First-principles data

## δ-hafnium(III) nitride
SevenNet-l3i5 (machine-learned potential) results
formation energy per atom: -1.79 eV atom⁻¹
experiment: formation enthalpy -373.6 kJ/mol (298.15 K)

## NaBaBi [P31m], neutral Bi vacancy (next to 6 Ba and 3 Na), 27-atom cell
HSEsol results
remark: doubtful: the step to a band edge, which was taken from another method's bands, may not hold here
computed widest DOS gap near the Fermi level E_F: 0.380 eV
computed energy of the lowest unoccupied state relative to the highest occupied state: 0.000 eV

## Hf3Nb5C2N6 [#38]
r²SCAN results
volume per atom: 11.2 Å3/atom

## sinoite (disilicon dinitride oxide), Ga at the Si position, 1 in 12
BLYP results
remark: doubtful: it includes the strain energy of another functional's geometry
ΔE_sub: 3.90 eV

## Ga2InP2As [Cm], neutral Ga-on-In antisite, 30-atom cell, from the pure elements
r²SCAN results
remark: doubtful: it includes the strain energy of another functional's geometry
defect formation enthalpy ΔH_f: -0.27 eV

## ferroelectric LiTaO3 [R3c], (11-20) surface, 10.3 Å film
PBEsol results
computed electronic band gap: 3.46 eV
experiment: bulk LiTaO3 (R3c): band gap 4.7 eV

## SrAuSi3 [I4mm], Zn substituting for Au, 1 in 5
PBE results
density of states within about 0.4 eV of the Fermi energy: 0.268 states/eV per atom

## ordered Ga0.2Al0.8As [#8]
PET-OMat-S (machine-learned potential) results
θ_D from the mean sound velocity: 368.3 K

## face-centered cubic platinum, neutral lattice vacancy, 27-atom cell
r²SCAN results
density of states within about 0.4 eV of the Fermi energy: 1.382 states/eV per atom

## HfWN2 [#187], (11-20) facet, 5.9 Å film
PBE results
work function: 4.09 eV

## SnGeSeTe [#99], (1 1 0) facet, 8.9 Å film
PBEsol results
valence band maximum below the vacuum level: 4.47 eV

## GaAl2N3 [#8]
PET-MAD-S 1.6 (machine-learned potential) results
formation energy per atom: -1.32 eV atom⁻¹

## ordered Hf0.5Zr0.5O2, slab cut parallel to the (010) plane, about 10 Å thick (on the ordered crystal's own axes), with Se for the outermost O
rSCAN results
valence band maximum below the vacuum level: 6.83 eV

## In2GaAlO6 [#146], Cd at the Ga position, 1 in 4
PBE+D3(BJ) results
computed widest DOS gap near the Fermi level E_F: 1.794 eV
computed energy of the lowest unoccupied state relative to the highest occupied state: 0.000 eV

## CSi3 [#156], (11-20) facet, 3.4 Å film
RPBE results
remark: doubtful: it includes the strain energy of another functional's geometry
surface energy σ: 0.42 J/m²

## zinc-blende CdS [F-43m], (110) surface, 16.8 Å film
rSCAN results
remark: doubtful: it includes the strain energy of another functional's geometry
surface energy σ: 0.45 J/m²

## InLiO [#123], (1 1 0) facet, 6.4 Å film
PBEsol results
density of states within about 0.2 eV of the Fermi energy: 0.179 states/eV per atom

## Al2PO5 [#2]
revPBE+D3(BJ) results
effective mass of electrons: 1.65 m_0

## InGaSSe [P63mc]
r2SCAN+D3(BJ) results
effective mass of electrons: 0.15 m_0

## RuPt [#187]
PBEsol results
volume per atom: 14.2 Å3/atom

## rock-salt VC [Fm-3m], (001) surface, 12.3 Å film
SevenNet-0 (machine-learned potential) results
surface energy σ: 1.47 J/m²
experiment: VC (Fm-3m): mean surface energy 1.35 J/m²

## YScIn2N4 [#25]
PBEsol results
computed widest DOS gap near the Fermi level E_F: 1.431 eV
computed energy of the lowest unoccupied state relative to the highest occupied state: 1.431 eV

## FeNi3 [#225]
WC results
density of states within about 0.4 eV of the Fermi energy: 1.372 states/eV per atom
spin polarization P close to the Fermi level: -44.78 %
largest atomic spin magnetic moment: 2.731 μB
experiment: Fe0.25Ni0.75 (Pm-3m): ordered moment 3.1 μB (single crystal, for Fe, 300 K, atomically ordered, neutron scattering)

## willemite-II trisilicon tetranitride, C at the N position, 6.25% C
PBE results
cell parameter a: 6.518 Å
average distance from the dopant site to its 3 nearest neighbors: 1.832 Å
per-atom volume change ΔV/V_0: 1.210 %